Compound; Space group; System; Method; Result
Ca3La2 intermetallic; R-3m; -; GGA-PBEsol; lowest Γ-point phonon frequency excluding acoustic modes (imaginary reported as negative) 35.20 1/cm
tantalum manganese chromium sulfide TaMnCrS6; Cm; -; r2SCAN+rVV10; "mass density 4.648 g/cc; mean distance to the closest neighbouring atom 2.352 Å; unit-cell edge length a 12.95 Å; lattice constant b 3.415 Å; lattice parameter c 8.098 Å; conventional-cell β 106.7 degrees"
Pt2Ge2TeS; P21; at 5 GPa; AM05; average volume per atom 18.3 Å3/atom
Cu2Al3 intermetallic; P-3m1; -; GGA-PBEsol; "mean density of states in a window of roughly ±0.2 eV centred on E_F 0.248 states/eV per atom; direction-averaged ω_p 6.115 eV; ab-plane unscreened plasma frequency 6.303 eV; c-axis Drude plasma frequency 5.720 eV; bulk resistivity × MFP, directional mean 13.37 10⁻¹⁶ Ω m²; ρλ figure of merit for basal-plane transport 12.91 10⁻¹⁶ Ω m²"